Computed values

crystal  case  functional  remark  result
a free-standing (010) film of 8 cation layers cut from monoclinic (P21/c) HfO2  bare  r2SCAN+rVV10  not checked against measurements  mean bond length of O bound to 2 cations (at the surface) 1.98 Å; mean Bader charge of O bound to 2 cations (at the surface) -1.24 e; mean bond length of O bound to 4 cations (at the surface) 2.22 Å; mean Bader charge of O bound to 4 cations (at the surface) -1.37 e
freestanding (011)-oriented Hf0.5Zr0.5O2 thin film 8 cation layers thick, cut from the ferroelectric orthorhombic Pca2_1 phase  polar axis c, Hf and Zr in alternate planes, with 1 × (OH⁻ added on the positive face and H⁺ added on the negative face) per 37 Å² cell  r2SCAN+rVV10  not checked against measurements  mean bond length of O bound to 2 cations (at the polarization's positive face) 1.98 Å; mean Bader charge of O bound to 2 cations (at the polarization's positive face) -1.25 e; mean bond length of O bound to 3 cations (at the polarization's positive face) 2.10 Å; mean Bader charge of O bound to 3 cations (at the polarization's positive face) -1.30 e; mean bond length of OH bound to 1 cation (at the polarization's positive face) 1.93 Å; mean Bader charge of OH bound to 1 cation (at the polarization's positive face) -0.63 e
freestanding (110)-oriented ZrO2 thin film 16 cation layers thick, cut from the ferroelectric orthorhombic Pca2_1 phase  polar axis c, bare  r2SCAN+rVV10  not checked against measurements  mean bond length of O bound to 2 cations (at the surface) 2.01 Å; mean Bader charge of O bound to 2 cations (at the surface) -1.26 e; mean bond length of O bound to 3 cations (at the surface) 2.12 Å; mean Bader charge of O bound to 3 cations (at the surface) -1.32 e